Calculated properties

DFT-HSE06 run on monoclinic nickel gold aluminum oxide (NiAu2AlO6) in C2/c finished: sizes of the largest moments within atomic spheres (Ni) = 0.90 μB
DFT-HSE06 run on rhombohedral MnSO3 in R-3 finished: sizes of the largest moments within atomic spheres (Mn) = 4.28 μB
DFT-HSE06 run on monoclinic strontium iron chromium oxide (SrFeCr2O8) in C2/m finished: sizes of the largest moments within atomic spheres (Fe) = 3.45 μB
DFT-HSE06 run on monoclinic C4H6CuO6 in P2_1/c finished: sizes of the largest moments within atomic spheres (Cu) = 0.78 μB
DFT-HSE06 run on monoclinic Mg3FeSi2O8 in P2_1/c finished: sizes of the largest moments within atomic spheres (Fe) = 3.49 μB
DFT-HSE06 run on monoclinic strontium gallium iridium oxide (Sr3GaIrO7) in Cm finished: sizes of the largest moments within atomic spheres (Ir) = 0.82 μB, sizes of the largest moments within atomic spheres (O) = 0.28 μB
DFT-HSE06 run on monoclinic Tl2Cu(SeO4)2·6H2O in P2_1/c finished: sizes of the largest moments within atomic spheres (Cu) = 0.81 μB
DFT-HSE06 run on Ag2Cu4F9 in C2/c finished: sizes of the largest moments within atomic spheres (Cu) = 0.68 μB
DFT-HSE06 run on monoclinic Ni7(PO4)6 in C2/m finished: sizes of the largest moments within atomic spheres (Ni) = 1.68 μB
DFT-HSE06 run on rhombohedral sodium scandium vanadium oxide (Na3Sc3VO8) in R-3m finished: sizes of the largest moments within atomic spheres (V) = 0.81 μB
DFT-HSE06 run on Ba2YMoO6 in P21/c finished: sizes of the largest moments within atomic spheres (Mo) = 0.51 μB
DFT-HSE06 run on tetragonal CoGaAsO in P4/nmm finished: sizes of the largest moments within atomic spheres (Co) = 1.56 μB, sizes of the largest moments within atomic spheres (As) = 0.15 μB